{"compound": "epsilon-Cu3Sn", "space_group": "Pmmn, No. 59", "system": "ε = +2.4% along [010], all other strain components zero", "method": "PBEsol", "average DOS within approximately ±0.2 eV of the Fermi level [states/eV per atom]": 0.267, "energy relative to the unstrained structure [meV per atom]": 3.577, "applied uniaxial stress (σ > 0 for tension) [GPa]": 3.756}
{"compound": "GdSH", "space_group": "P4/nmm, No. 129", "system": "under 2 GPa pressure", "method": "BEEF-vdW", "volume [Å3/atom]": 15.8}
{"compound": "C4H11NO2Te", "space_group": "Pmn21", "method": "TPSS", "directionally averaged hole effective mass (harmonic mean) [m0]": 1.621}
{"compound": "In4Al2P3As3", "space_group": "P3m1, No. 156", "method": "r2SCAN0", "calculated direct band gap [eV]": 2.302}
{"compound": "WCu3", "space_group": "P4/mmm, No. 123", "method": "PBEsol", "volume [Å3/atom]": 12.5}
{"compound": "ZnO", "space_group": "P3m1, No. 156", "system": "biaxially strained by +1.2% in the (0001) plane", "observed": "unstrained ZnO (adamantine, P63mc): band gap = 3.3 eV (300 K)", "method": "TASK", "calculated direct band gap [eV]": 2.068}
{"compound": "Li2AgF3", "space_group": "P-3m1, No. 164", "system": "under 4.5 GPa pressure", "method": "AM05", "remark": "doubtful", "directionally averaged hole effective mass (harmonic mean) [m0]": 2.696}
{"compound": "HfSiO4", "space_group": "I41/amd, No. 141", "system": "uniaxially strained by +1% along [001]", "method": "HSE06", "conduction-band effective mass [m0]": 2.81}
{"compound": "CsCl-type PdCu", "method": "LDA", "average DOS within approximately ±0.2 eV of the Fermi level [states/eV per atom]": 0.893, "average Fermi velocity [10⁵ m/s]": 3.313, "Hill shear modulus [GPa]": 58.71, "Hill-averaged Young's modulus [GPa]": 161.3, "elastic constant C11 [GPa]": 239.0, "elastic constant C12 [GPa]": 199.6}
{"compound": "VSCl", "space_group": "C2/m, No. 12", "system": "uniaxially strained by -2.4% along [010]", "method": "PBEsol+DMFT", "largest persistent d-electron local moment in the paramagnet [Bohr magnetons]": 0.643, "instantaneous d-shell moment (maximum over sites) [Bohr magnetons]": 1.881, "effective mass enhancement": 1.805}
{"compound": "MnNi", "space_group": "P4/mmm, No. 123", "system": "constrained to the MnPd lattice", "method": "rSCAN", "average DOS within approximately ±0.4 eV of the Fermi level [states/eV per atom]": 0.577, "maximum spin magnetic moment on a single atom [Bohr magnetons]": 4.100}
{"compound": "C18H10Cl2O2Te2", "space_group": "P-1", "method": "r2SCAN+rVV10", "E_f [eV per atom]": -0.09}